Calculated properties

At the r2SCAN level, ThTc2Si2 in I4/mmm, tetragonal (-0.8% biaxial strain in the (001) plane) shows a cell volume per atom of 17.7 Å3/atom.
According to HSE06, In3BN4 in Cm, monoclinic has a calculated energy gap of 1.05 eV.